Formula & System & Theory & Remark & ⁶⁷Zn quadrupole coupling constant (C_Q) [MHz] \\
\hline
a-InGaZnO$_{4}$ cooled at a rate of 270 × 10¹² K/s & Zn atom (bonded to 4 O; 3.93 Å from the defect) at interstitial H (charge -1; as a hydroxyl; nearest metals Zn at 2.6 Å, In at 2.6 Å, In at 2.7 Å, Ga at 3.0 Å and In at 3.4 Å) & LAK on r2SCAN geometries & such values missed their lab check; a learned potential made the glass; metals trap two of the electrons, and in HSE06 such forms are almost never as stable as charge +1 & 43.9 \\